Computed values

[HSE06+D3] orthorhombic AlCdCsSb2 (Pnma): formation energy per atom = -0.35 eV per atom
[r2SCAN+rVV10] rhombohedral In2AsTe (R-3m): formation energy per atom = -0.32 eV per atom
[r2SCAN+rVV10] rhombohedral ZnNa2K2As2 (R-3m): formation energy per atom = -0.51 eV per atom
[optB86b-vdW] AgOCN (P21/m): formation energy per atom = -0.27 eV per atom [measured: formation enthalpy -22.8 kcal/mol (cyanate, 298 K)]
[r2SCAN+U] monoclinic CrSrF5 (C2/c): formation energy per atom = -3.55 eV per atom
[DFT (r2SCAN)] monoclinic W6O15N (Cm): formation energy per atom = -2.15 eV per atom
[r2SCAN+rVV10] rhombohedral tin monoarsenide (SnAs) (R3m): formation energy per atom = -0.06 eV per atom
[r2SCANh] monoclinic Ga4GeTe2Se2 (C2): formation energy per atom = -0.50 eV per atom
[r2SCAN+rVV10] orthorhombic Mo2C8O2NCl2F2 (Amm2): formation energy per atom = -0.86 eV per atom
[DFT (r2SCAN)] Mg2InN (P63/mmc): formation energy per atom = -0.51 eV per atom
[DFT (r2SCAN)] hexagonal Ta2Ti2SrBa2KO12 (P6_3/mmc): formation energy per atom = -3.24 eV per atom
[DFT (r2SCAN)] tetragonal Ga3FeAs4 (P-4m2): formation energy per atom = -0.28 eV per atom
[r2SCAN+rVV10] rhombohedral hafnium molybdate (HfMo2O8) (R-3): formation energy per atom = -2.51 eV per atom
[DFT (r2SCAN)] rhombohedral In9Er7O24 (R-3): formation energy per atom = -2.75 eV per atom
[r2SCAN+rVV10] monoclinic LuLi3At6 (C2/m): formation energy per atom = -1.19 eV per atom
[DFT (r2SCAN)] tetragonal RhAcC2 (P4_1): formation energy per atom = -0.39 eV per atom